Simulation summary

[r2SCAN+rVV10] Ta2NiSe5 (space group Cmcm): g(EF) = 0.18 per eV per atom
[DFT-r2SCAN] MgZr2Rh2 (space group P4/mbm): g(EF) = 0.82 per eV per atom
[r2SCAN+rVV10] Ba3La3ScTe8 (space group R-3m): g(EF) = 0.39 per eV per atom
[DFT-r2SCAN] ZnGa2Sn (space group Cmcm): g(EF) = 0.31 per eV per atom
[DFT-r2SCAN] Sc2CuAg3 (space group P4mm): g(EF) = 0.35 per eV per atom
[DFT-r2SCAN] RuPt2Au (space group R-3m): g(EF) = 1.06 per eV per atom
[DFT-r2SCAN] GdNiAl (space group P-62m): g(EF) = 0.62 per eV per atom
[DFT-r2SCAN] La3Sc7Ir4 (space group C2/m): g(EF) = 0.94 per eV per atom
[DFT-r2SCAN] Hf4Ru5In (space group P4/mmm): g(EF) = 0.21 per eV per atom
[DFT-r2SCAN] LaAgGa2Al4 (space group P4/mmm): g(EF) = 0.25 per eV per atom
[r2SCAN+rVV10] La5CTe4 (space group I4): g(EF) = 0.63 per eV per atom
[DFT-r2SCAN] La4FeAg (space group C2/c): g(EF) = 0.87 per eV per atom
[DFT-r2SCAN] Mg2Rh5GeB2 (space group P4/mbm): g(EF) = 0.19 per eV per atom
[DFT-r2SCAN] YHfAg4 (space group P4/mmm): g(EF) = 0.30 per eV per atom
[DFT-r2SCAN] Cu2Cr3HfS8 (space group Pmna): g(EF) = 0.32 per eV per atom
[DFT-r2SCAN] Fe3Rh4Ga (space group P4/mmm): g(EF) = 0.64 per eV per atom
[DFT-r2SCAN] Ti4Ru3Al (space group Pmmm): g(EF) = 0.40 per eV per atom
[DFT-r2SCAN] CrCoRu (space group P2_1/m): g(EF) = 0.80 per eV per atom
[DFT-r2SCAN] Ba5Ga2Ge7 (space group C2/m): g(EF) = 0.31 per eV per atom
[DFT-r2SCAN] Ni5Rh5Ir2 (space group C2/m): g(EF) = 1.31 per eV per atom
[DFT-r2SCAN] YAg2Zn10 (space group Fmmm): g(EF) = 0.36 per eV per atom
[r2SCAN+rVV10] TaNi2Se6 (space group C2/m): g(EF) = 0.35 per eV per atom
[DFT-r2SCAN] Co2Rh3 (space group C2/m): g(EF) = 1.12 per eV per atom
[DFT-r2SCAN] Pd4SiP (space group Pnma): g(EF) = 0.35 per eV per atom
[DFT-r2SCAN] Y5ZnAl4 (space group P4/mmm): g(EF) = 0.40 per eV per atom
[DFT-r2SCAN] Sr2MgRuO6 (space group Fm-3m): g(EF) = 0.33 per eV per atom
[DFT-r2SCAN] Ca2NbPt3Ge4 (space group P-4m2): g(EF) = 0.38 per eV per atom
[DFT-r2SCAN] Sc4SbAs2Se (space group P2/m): g(EF) = 0.27 per eV per atom
[DFT-r2SCAN] Ba2Rh2Sn (space group C2/c): g(EF) = 0.59 per eV per atom
[r2SCAN+rVV10] SrGe2As2 (space group R-3m): g(EF) = 0.015 per eV per atom
[DFT-r2SCAN] BaMgAu4In2 (space group R-3m): g(EF) = 0.44 per eV per atom
[DFT-r2SCAN] Sr2ZnGa4Ge3 (space group P-4m2): g(EF) = 0.23 per eV per atom